Q: What does r2SCAN meta-GGA give for ordered Cd0.75Hg0.25Te (space group Amm2, No. 38)?
A: The energy of mixing from CdTe and HgTe in the P42/mnm structure is 2.839 meV/atom.